DFT-r2SCAN predicts that Zn2Ag3Ca (space group No. 194) has a mean Bader effective charge QB of Ca of 1.42 e, a mean Bader effective charge QB of Ag of -0.51 e and a mean Bader effective charge QB of Zn of 0.06 e.

r2SCAN+rVV10 predicts that ScAgCs2Cl6 (space group No. 225) has a mean Bader effective charge QB of Cs of 0.88 e, a mean Bader effective charge QB of Ag of 0.66 e, a mean Bader effective charge QB of Sc of 2.00 e and a mean Bader effective charge QB of Cl of -0.74 e.

DFT-r2SCAN predicts that PdYSi2 (space group No. 63) has a mean Bader effective charge QB of Y of 1.73 e, a mean Bader effective charge QB of Pd of -1.42 e and a mean Bader effective charge QB of Si of -0.16 e.

DFT-r2SCAN predicts that InNbNi2 (space group No. 225) has a mean Bader effective charge QB of Ni of -0.62 e, a mean Bader effective charge QB of Nb of 1.10 e and a mean Bader effective charge QB of In of 0.15 e.